First-principles data

Q: What does HSE06 give for nitrogen vacancy near the SiO2/GaN(1-100) interface (in the GaN, 0.6 Å away from interface 2, site bonded to 3 gallium and 1 silicon atoms) (remark: one site in one model; a metastable level; the defect moves or rebonds away from this site; this method missed its lab check; includes rebonding)?
A: The ε_vert(-1→0) − E_VBM(GaN) is 1.92 eV, the lattice relaxation energy following the vertical -1 → 0 transition is 1.10 eV and the ΔQ between the relaxed geometries of charge states 0 and -1 is 16.0 amu^½ Å.

Q: What does HSE06 give for an H interstitial near the interface of pseudomorphic Al0.5Ga0.5N with GaN(0001) (2.4 Å into the Al0.5Ga0.5N from interface 1, the Ga face, (0001), of GaN against Al0.5Ga0.5N, bonded to 1 N at charge +1, bonded to 2 Al + 1 Ga at charge -1) (remark: one site in one model; a metastable level; this method missed its lab check)?
A: The ε_vert(0→-1) − E_VBM(GaN) is 3.11 eV, the lattice relaxation energy following the vertical 0 → -1 transition is 1.21 eV, the ε_vert(-1→0) − E_VBM(GaN) is 0.87 eV, the lattice relaxation energy following the vertical -1 → 0 transition is 1.04 eV and the ΔQ between the relaxed geometries of charge states 0 and -1 is 1.8 amu^½ Å.

Task: estimate the HSE06 result for an N dangling bond (backed by three Ga) near the interface of Al2SiO5 on GaN(0001) (1.2 Å from the Al2SiO5/N-face GaN(000-1) interface (interface 2), on the GaN side) (remark: one site in one model; this method failed its lab check on Si and SiC).
Answer: ε_vert(0→-1) − E_VBM(GaN) 2.21 eV, lattice relaxation energy following the vertical 0 → -1 transition 0.83 eV, ε_vert(-1→0) − E_VBM(GaN) 0.58 eV, lattice relaxation energy following the vertical -1 → 0 transition 0.79 eV and ΔQ between the relaxed geometries of charge states 0 and -1 2.5 amu^½ Å

Task: estimate the HSE06 result for interstitial H near the Al2O3/GaN(0001) interface (3.5 Å into GaN from interface 2, N face (000-1) of GaN against Al2O3, bonded to 1 N at charge +1 and to 3 Ga at charge -1) (remark: one site in one model; a metastable level; the H stays a proton, with its electrons on the stack's own atoms; its depth differs with its charge; this method missed its lab check; includes rebonding).
Answer: ε_vert(-1→0) − E_VBM(GaN) 0.86 eV, lattice relaxation energy following the vertical -1 → 0 transition 0.98 eV and ΔQ between the relaxed geometries of charge states 0 and -1 7.0 amu^½ Å

Task: estimate the HSE06 result for an N vacancy near the interface of pseudomorphic Al0.25Ga0.75N on GaN(0001) (6.1 Å into the Al0.25Ga0.75N from interface 1, the Ga face, (0001), of GaN against Al0.25Ga0.75N, at a site bonded to 1 Al + 3 Ga) (remark: one site in one model; this method missed its lab check).
Answer: ε_vert(+1→0) − E_VBM(GaN) 3.84 eV, lattice relaxation energy following the vertical +1 → 0 transition 0.69 eV, ε_vert(0→+1) − E_VBM(GaN) 2.30 eV, lattice relaxation energy following the vertical 0 → +1 transition 0.85 eV and ΔQ between the relaxed geometries of charge states +1 and 0 3.0 amu^½ Å